Computed values

According to r²SCAN+rVV10, In2ZrI6 (No. 148) has an electron effective mass m* of 2.80 m_e.